Computed values

| crystal | system | method | remark | initial-state O 1s binding-energy shift (relative to its element's mean in the defect-free film) [eV] | initial-state O 1s binding-energy shift (relative to the same atom without the defect) [eV] |
|---|---|---|---|---|---|
| amorphous InGaZnO4 | O atom (bonded to 3 Ga; 2.73 Å from the defect) at an O vacancy (charge 0; the missing O was bonded to 1 In, 2 Ga and 1 Zn; nearest metals In at 1.6 Å, Zn at 2.0 Å, Ga at 2.3 Å, Ga at 2.5 Å and Ga at 2.8 Å) | DFT-r2SCAN | not checked against measurements; a learned potential made the glass; with the core hole its sign may differ | 0.34 | 0.41 |
| amorphous indium gallium oxide with an atomic In:Ga ratio of 1:1 | O atom (bonded to 2 In and 2 Ga; 3.72 Å from the defect) at interstitial H (charge -1; as a hydroxyl; nearest metals Ga at 2.5 Å, In at 2.6 Å, In at 2.8 Å, In at 2.9 Å and In at 3.0 Å) | DFT-r2SCAN | not checked against measurements; a learned potential made the glass; metals trap two of the electrons, and in HSE06 such forms are almost never as stable as charge +1; includes a lasting rearrangement of the glass; without the cell's charged background, about 0.2 eV higher per unit of positive charge; with the core hole its sign may differ | -0.19 | -0.12 |
| amorphous In-Ga-Zn oxide (In:Ga:Zn = 2:1:2) | O atom (bonded to 1 In, 2 Ga and 1 Zn; 2.86 Å from the defect) at an O vacancy (charge 0; the missing O was bonded to 2 Ga and 1 Zn; nearest metals Ga at 1.4 Å, Ga at 1.7 Å, Zn at 2.0 Å, Zn at 3.0 Å and In at 3.2 Å) | DFT-r2SCAN | not checked against measurements; a learned potential made the glass; with the core hole its sign may differ | 0.71 | -0.19 |
| amorphous gallium zinc oxide with an atomic Ga:Zn ratio of 1:2 | O atom (bonded to 1 Ga and 3 Zn; 3.62 Å from the defect) at an O vacancy (charge +2; the missing O was bonded to 4 Zn; nearest metals Zn at 2.2 Å, Zn at 2.6 Å, Zn at 3.0 Å, Ga at 3.1 Å and Zn at 3.2 Å) | DFT-r2SCAN | not checked against measurements; a learned potential made the glass; without the cell's charged background, about 0.2 eV higher per unit of positive charge; with the core hole its sign may differ | 0.65 | -0.02 |
| amorphous indium gallium oxide with an atomic In:Ga ratio of 1:5 | O atom (bonded to 2 In and 2 Ga; 2.88 Å from the defect) at an O vacancy holding one H (charge -1; as H on metal; the missing O was bonded to 1 In and 2 Ga; nearest metals Ga at 1.9 Å, In at 2.0 Å, Ga at 2.4 Å, Ga at 3.4 Å and Ga at 3.6 Å) | DFT-r2SCAN | not checked against measurements; a learned potential made the glass; metals trap two of the electrons, and in HSE06 such forms are almost never as stable as charge +1; without the cell's charged background, about 0.2 eV higher per unit of positive charge; with the core hole its sign may differ | -0.04 | -0.38 |
| amorphous multicomponent oxide with In, Ga and Zn cations in a mole ratio of 1:3:6 | O atom (bonded to 1 In and 2 Ga; 2.60 Å from the defect) at interstitial H (charge -1; as H on metal; nearest metals Zn at 1.6 Å, Zn at 1.7 Å, Ga at 2.3 Å, Zn at 2.8 Å and In at 3.1 Å) | DFT-r2SCAN | not checked against measurements; a learned potential made the glass; usually not the lowest form at this charge; without the cell's charged background, about 0.2 eV higher per unit of positive charge; with the core hole its sign may differ | 0.42 | -0.13 |
| amorphous multicomponent oxide with In, Ga and Zn cations in a mole ratio of 3:1:2 | O atom (bonded to 1 In, 1 Ga and 1 Zn; 3.44 Å from the defect) at an O vacancy holding one H (charge -1; as H on metal; the missing O was bonded to 2 In and 2 Zn; nearest metals In at 1.3 Å, In at 1.7 Å, In at 2.8 Å, Zn at 3.8 Å and Ga at 3.8 Å) | DFT-r2SCAN | not checked against measurements; a learned potential made the glass; metals trap two of the electrons, and in HSE06 such forms are almost never as stable as charge +1; without the cell's charged background, about 0.2 eV higher per unit of positive charge; with the core hole its sign may differ | 0.00 | -0.23 |
| amorphous indium zinc oxide with an atomic In:Zn ratio of 2:1 | O atom (bonded to 2 In and 2 Zn; 2.89 Å from the defect) at interstitial H (charge +1; as a hydroxyl; nearest metals Zn at 2.7 Å, In at 2.7 Å, In at 2.9 Å, Zn at 3.0 Å and In at 3.2 Å) | DFT-r2SCAN | not checked against measurements; a learned potential made the glass; without the cell's charged background, about 0.2 eV higher per unit of positive charge; with the core hole its sign may differ | -0.14 | -0.21 |
| amorphous indium gallium oxide with an atomic In:Ga ratio of 2:1 | O atom (bonded to 3 In; 1.54 Å from the defect) at an O vacancy holding two H (charge +2; as one H on metal and a hydroxyl; the missing O was bonded to 3 In and 1 Ga; nearest metals In at 2.1 Å, Ga at 2.1 Å, In at 2.4 Å, In at 2.6 Å and In at 3.3 Å) | DFT-r2SCAN | not checked against measurements; a learned potential made the glass; without the cell's charged background, about 0.2 eV higher per unit of positive charge; with the core hole its sign may differ | -0.10 | 0.29 |
| amorphous In-Ga-Zn oxide (In:Ga:Zn = 5:1:6) | O atom (bonded to 1 In and 3 Zn; 2.87 Å from the defect) at interstitial H (charge -1; as a hydroxyl; nearest metals In at 2.2 Å, Zn at 2.4 Å, Zn at 2.5 Å, In at 2.5 Å and In at 2.9 Å) | DFT-r2SCAN | not checked against measurements; a learned potential made the glass; metals trap two of the electrons, and in HSE06 such forms are almost never as stable as charge +1; includes a lasting rearrangement of the glass; without the cell's charged background, about 0.2 eV higher per unit of positive charge; with the core hole its sign may differ | 0.40 | 0.09 |
| amorphous multicomponent oxide with In, Ga and Zn cations in a mole ratio of 1:3:2 | O atom (bonded to 1 In, 1 Ga and 1 Zn; 3.07 Å from the defect) at an O vacancy holding one H (charge -1; as H on metal; the missing O was bonded to 1 In and 2 Ga; nearest metals Ga at 1.5 Å, Ga at 1.7 Å, In at 2.7 Å, Zn at 3.1 Å and In at 3.5 Å) | DFT-r2SCAN | not checked against measurements; a learned potential made the glass; metals trap two of the electrons, and in HSE06 such forms are almost never as stable as charge +1; without the cell's charged background, about 0.2 eV higher per unit of positive charge; with the core hole its sign may differ | -0.18 | 0.08 |
| amorphous multicomponent oxide with In, Ga and Zn cations in a mole ratio of 4:2:3 | O atom (of a hydroxyl; neighbours Zn at 2.02 Å (which has 4 O), In at 2.21 Å (6 O), Zn at 2.26 Å (5 O); H at 0.970 Å; 0.97 Å from the defect) at interstitial H (charge +1; as a hydroxyl; nearest metals Zn at 2.5 Å, Zn at 2.7 Å, Zn at 2.8 Å, In at 2.9 Å and Ga at 3.6 Å) | DFT-r2SCAN | not checked against measurements; a learned potential made the glass; without the cell's charged background, about 0.2 eV higher per unit of positive charge; with the core hole its sign may differ | 0.91 | 1.19 |